Calculated properties

formula  space group  case  theory  remark  average inverse relaxation time for phonon-defect scattering at 1.5 THz [ns⁻¹]  average inverse relaxation time for phonon-defect scattering at 2 THz [ns⁻¹]  average inverse relaxation time for phonon-defect scattering at 3 THz [ns⁻¹]  average inverse relaxation time for phonon-defect scattering at 4 THz [ns⁻¹]  average inverse relaxation time for phonon-defect scattering at 6 THz [ns⁻¹]  average inverse relaxation time for phonon-defect scattering at 8 THz [ns⁻¹]
cubic boron arsenide  F-43m, #216  Si-on-B substitution, q = +1, defect density 1×10²⁰ cm⁻³, without phonon-carrier scattering  PBEsol (partly with r2SCAN force constants) + T-matrix and Boltzmann transport  the same calculation in r2SCAN missed its lab check on dopants that give free carriers  0.065  0.24  2.3  42  33  11